Simulation summary

InPt2Ti2Sb (I-42d, no. 122), neutral Pt vacancy (VPt), 24 atoms/cell by rev-vdW-DF2 => computed max. energy gap near EF 0.362 eV, computed ε(lowest unoccupied) − ε(highest occupied) 0.362 eV
Ni8Nb (I4/mmm, no. 139) by r²SCAN (remark: doubtful) => B0 222 GPa
Al5Co2Ta (I4/mmm, no. 139), (100) facet, 9.7 Å thin film by GGA-PBEsol => surface energy γ 2.31 J/m²
M'-yttrium tantalate (P2/c, no. 13), In dopant on a Ta site (InTa), substituted fraction x = 1/4 by r²SCAN => substitutional energy 9.32 eV